Relaxed structures from a DFT study of Re at the Σ5 (001) twist grain boundary in fcc Rh

They can include metastable forms and reference structures, such as a clean host or a free molecule. Learned potentials proposed many of the starting structures, and made any amorphous part.

A slab (ReRh149), relaxed in r2SCAN with the first 20 atoms held:
150
Lattice="6.0093 6.0093 0 -6.0093 6.0093 0 0 0 39.71" pbc="T T F"
Rh 0.605 3.029 19.661
Rh -1.831 4.188 19.656
Rh 4.178 4.187 19.656
Rh -4.195 5.39 19.652
Rh 1.814 5.39 19.652
Rh -3.036 7.826 19.664
Rh 2.973 7.825 19.664
Rh 0.605 9.038 19.661
Rh -0.605 6.606 19.913
Rh 5.404 6.606 19.913
Rh -3.582 3.59 21.702
Rh 2.427 3.589 21.702
Rh -1.147 4.804 21.945
Rh -2.357 7.175 21.948
Rh 3.652 7.175 21.948
Rh -1.147 10.813 21.945
Rh 0.012 2.368 21.956
Rh -4.791 6.016 21.954
Rh 1.218 6.016 21.954
Rh 0.012 8.377 21.956
Rh 1.19 1.2 6.489
Rh -1.213 2.402 6.489
Rh 2.392 3.604 6.489
Rh -0.011 4.806 6.489
Rh -2.415 6.008 6.489
Rh 3.595 6.008 6.489
Rh 1.19 7.21 6.489
Rh -1.213 8.412 6.489
Rh 2.392 9.614 6.489
Rh -0.011 10.816 6.489
Rh 0.59 3.003 8.31
Rh -1.815 4.206 8.31
Rh 4.195 4.206 8.31
Rh -4.218 5.407 8.31
Rh 1.791 5.407 8.31
Rh -0.612 6.609 8.31
Rh 5.397 6.609 8.31
Rh -3.016 7.811 8.311
Rh 2.993 7.811 8.31
Rh 0.59 9.012 8.31
Rh 1.19 1.199 10.217
Rh -1.212 2.403 10.218
Rh 2.392 3.604 10.216
Rh -0.012 4.806 10.218
Rh -2.415 6.009 10.217
Rh 3.595 6.009 10.217
Rh 1.19 7.209 10.217
Rh -1.212 8.412 10.218
Rh 2.392 9.614 10.216
Rh -0.012 10.815 10.218
Rh 0.589 3.004 12.126
Rh -1.813 4.205 12.126
Rh 4.196 4.205 12.126
Rh -4.218 5.408 12.126
Rh 1.792 5.408 12.126
Rh -0.612 6.609 12.13
Rh 5.397 6.609 12.13
Rh -3.016 7.81 12.126
Rh 2.994 7.81 12.126
Rh 0.589 9.013 12.126
Rh 1.191 1.207 14.024
Rh -1.218 2.402 14.025
Rh 2.392 3.605 14.021
Rh -0.005 4.807 14.025
Rh -2.415 6.002 14.025
Rh 3.594 6.002 14.024
Rh 1.191 7.216 14.024
Rh -1.219 8.412 14.025
Rh 2.393 9.614 14.021
Rh -0.005 10.816 14.025
Rh 0.582 3.001 15.923
Rh -1.806 4.207 15.922
Rh 4.204 4.207 15.922
Rh -4.219 5.416 15.924
Rh 1.79 5.416 15.924
Rh -0.612 6.61 15.922
Rh 5.397 6.61 15.922
Rh -3.013 7.804 15.924
Rh 2.996 7.804 15.924
Rh 0.582 9.01 15.923
Rh 1.179 1.198 17.842
Rh -1.208 2.391 17.84
Rh 2.392 3.603 17.8
Rh -0.015 4.819 17.837
Rh -2.4 6.013 17.839
Rh 3.609 6.013 17.839
Rh 1.179 7.207 17.842
Rh -1.208 8.4 17.84
Rh 2.392 9.613 17.8
Rh -0.015 10.829 17.837
Rh -0.57 0.582 23.807
Rh -1.782 2.992 23.774
Rh 0.645 4.186 23.771
Rh -2.976 5.379 23.77
Rh 3.032 5.382 23.772
Rh -0.57 6.591 23.809
Rh -4.171 7.806 23.776
Rh 1.838 7.809 23.773
Rh -1.785 9.001 23.771
Rh 0.642 10.195 23.774
Rh 0.032 2.395 25.685
Rh -3.573 3.589 25.686
Rh 2.436 3.589 25.686
Rh -1.173 4.783 25.688
Rh -4.768 5.99 25.684
Rh 1.241 5.989 25.687
Rh -2.379 7.197 25.688
Rh 3.63 7.195 25.685
Rh 0.033 8.403 25.688
Rh -1.172 10.791 25.684
Rh -0.569 0.584 27.59
Rh -1.776 2.972 27.573
Rh 0.632 4.199 27.587
Rh -2.964 5.392 27.587
Rh 3.052 5.386 27.573
Rh -0.569 6.593 27.576
Rh -4.19 7.8 27.572
Rh 1.825 7.794 27.587
Rh -1.77 8.987 27.586
Rh 0.638 10.214 27.573
Rh 0.037 2.39 29.492
Rh -3.573 3.588 29.488
Rh 2.436 3.588 29.489
Rh -1.162 4.81 29.509
Rh -4.771 5.987 29.492
Rh 1.215 6 29.51
Rh -2.353 7.186 29.51
Rh 3.633 7.199 29.492
Rh 0.024 8.376 29.509
Rh -1.175 10.796 29.492
Rh -0.569 0.584 31.393
Rh -1.756 2.994 31.393
Rh 0.63 4.214 31.391
Rh -2.948 5.394 31.392
Rh 3.031 5.404 31.393
Rh -4.168 7.781 31.393
Rh 1.81 7.792 31.392
Rh -1.767 8.972 31.392
Rh 0.619 10.192 31.393
Re -0.569 6.593 31.481
Rh 0.053 2.377 33.209
Rh -3.573 3.588 33.209
Rh 2.436 3.588 33.209
Rh -1.162 4.79 33.222
Rh -4.786 5.971 33.208
Rh 1.233 6 33.224
Rh -2.371 7.186 33.224
Rh 3.648 7.215 33.208
Rh 0.024 8.396 33.223
Rh -1.191 10.809 33.209
